Computed values

| crystal | symmetry | case | theory | result |
|---|---|---|---|---|
| YReNi4 | F-43m | - | HSE | DOS near E_F (about ±0.2 eV) 0.519 states/eV per atom; spin polarization near the Fermi level -56.36 %; largest on-site spin moment 2.294 Bohr magnetons |
| Sc4PtNi2Al intermetallic | R-3m, #166 | -0.5% biaxial strain in the (0001) plane | r2SCAN+SOC | DOS near E_F (about ±0.2 eV) 0.622 states/eV per atom |
| Sc4Sb2PTe | P4/mmm, #123 | - | r2SCAN+SOC | DOS near E_F (about ±0.2 eV) 0.265 states/eV per atom |
| Nb7Sn intermetallic | I4/mmm, #139 | - | HSE | DOS near E_F (about ±0.2 eV) 0.961 states/eV per atom |
| CdRhH6 | R-3 | - | GGA-PBEsol | DOS near E_F (about ±0.2 eV) 0.104 states/eV per atom |
| Cu2ScGeP | I4mm, #107 | on the lattice of YCu2GeP | HSEsol | DOS near E_F (about ±0.2 eV) 0.425 states/eV per atom |
| Pt7Pd intermetallic | Fm-3m, #225 | +2.25% biaxial strain in the (001) plane | WC | DOS near E_F (about ±0.2 eV) 1.923 states/eV per atom |
| Hf2Zr4CoSn2 | Amm2 | - | rVV10 | DOS near E_F (about ±0.2 eV) 0.988 states/eV per atom |
| PdPt4 intermetallic | C2/m, #12 | at 8 GPa | LDA (VWN) | DOS near E_F (about ±0.2 eV) 1.811 states/eV per atom |
| IrCoRhAl4 intermetallic | Amm2, #38 | -2% biaxial strain in the (001) plane | BEEF-vdW | DOS near E_F (about ±0.2 eV) 0.409 states/eV per atom; strain energy 12.97 meV/atom; ⟨σ_∥⟩ (tension positive) -7.385 GPa |
| Ta5Mn4Fe intermetallic | P4/mmm, #123 | - | r²SCAN | DOS near E_F (about ±0.2 eV) 0.369 states/eV per atom; spin polarization near the Fermi level 48.47 %; VRH shear modulus G 116.3 GPa; isotropic Young's modulus in the Voigt–Reuss–Hill (VRH) scheme 301.4 GPa; single-crystal elastic constant C11 467.7 GPa; single-crystal elastic constant C12 132.1 GPa |
| hcp Ta | - | - | AM05 | DOS near E_F (about ±0.2 eV) 1.224 states/eV per atom; average Fermi velocity 5.216 10⁵ m/s |